wurtzite-type Al₀.₇₅Sc₀.₂₅N with yttrium substituted on 16.7% of the cation sites, (0001) film, -1% epitaxial strain, one Al₂₈Sc₁₂Y₈N₄₈ SQS supercell; DFT-r2SCAN (remark: the same calculation in r2SCAN+rVV10 missed its lab check); piezoelectric coupling coefficient k_t^2 15.7 %
amorphous HfO2 with 6.7 OH per nm², reaction [C4H10O3Si]H* + HfCp(NMe2)3 → [C4H10O3Si]Hf(C5H5)(NMe2)2* + HNMe2 (HfCp(NMe2)3 = (cyclopentadienyl)tris(dimethylamido)hafnium) at a full inhibitor layer of butyltrihydroxysilane (bound by Si(nBu)(OH)3 + OH* → SiC4H11O3* + H2O; 4.2 per nm²), less one molecule per cell,, 1.19 nm² cell; optB88-vdW//r²SCAN+rVV10 (remark: not checked against measurements; one patch of a glass that a learned potential made; the reference layer relaxed to a lower form; the separated products may be too high); E(separated products) − E(separated reactants) -1.56 eV
Ga(NMe2)3 adsorbed on fluorinated bixbyite In2O3(111), with 10.1 F per nm², coverage 0.56 per nm², intact; HSE06-D3//r²SCAN+rVV10 (remark: not checked against measurements; the gap nearly closes, so it's sensitive to the cell and method; one of several forms of this termination; counts from the monomer, though the vapour can be largely dimers; a bond of the surface opens); E_slab+ads − E_slab − E_ads,free -3.43 eV
aqueous ligand exchange [VCl(H₂O)₅]²⁺ + Cl⁻ → [VCl₂(H₂O)₄]⁺ + H₂O; ωB97M-V/C-PCM//B3LYP-D4 with no outer waters (remark: the same calculation in ωB97M-V/SMD missed its lab check); log₁₀ K_bind (25 °C) 8.5